Calculated properties

DD-r2SCAN predicts that Al on Hf's site next to a vacancy of O in monoclinic HfO2 (P21/c) (on the O site with 3 Hf neighbours at a mean 2.08 Å, net spin 0 μB at charge +1 and 1 μB at charge 0) (remark: such values missed their lab check) has an emission width at 0 K (electron capture at charge +1) of 0.50 eV.

DFT (r2SCAN) gives C on Si's site next to P on Si's site in 4H-SiC (P63mc) (on the quasi-cubic site of Si and the quasi-cubic site of Si, net spin 1 μB at charge 0 and 0 μB at charge -1) (remark: one charge is never the lowest (negative U); such values missed their lab check) an emission width at 0 K (hole capture at charge -1) of 0.61 eV.